DFT results

Formula & Case & Theory & Remark & Out-of-plane polar cation-anion offset in cation plane 2 [Å] & Out-of-plane polar cation-anion offset in cation plane 3 [Å] & Out-of-plane polar cation-anion offset in cation plane 4 [Å] & Out-of-plane polar cation-anion offset in cation plane 5 [Å] & Out-of-plane polar cation-anion offset in cation plane 6 [Å] & Out-of-plane polar cation-anion offset in cation plane 7 [Å] \\
\hline
short-circuited Mo(110)/Pca2_1-HfO$_2$(001)/Mo(110) heterostructure & 8 cation planes thick, bcc Mo strained to fit the film, abrupt single-domain model, polarization counted from cubic fluorite, with 1/2 N added for each outermost cation at its top interface, polarized toward the top interface, planes counted from the interface that the polarization points away from & r2SCAN+rVV10 & not checked against measurements & 0.27 & 0.28 & 0.29 & 0.29 & 0.29 & 0.29 \\
orthorhombic (Pca2_1) Hf$_{0.5}$Zr$_{0.5}$O$_2$(001) ferroelectric capacitor with Ti-terminated TiN(111) electrodes at zero bias & 8 cation planes thick, ordered alloy, rock-salt TiN strained to fit the film, abrupt single-domain model, polarization counted from cubic fluorite, with 1/2 O removed and 1/2 N added for each outermost cation at its top interface, polarized toward the top interface, planes counted from the interface that the polarization points away from & r2SCAN+rVV10 & not checked against measurements; the film became distorted at an interface & 0.26 & 0.27 & 0.27 & 0.27 & 0.27 & 0.18 \\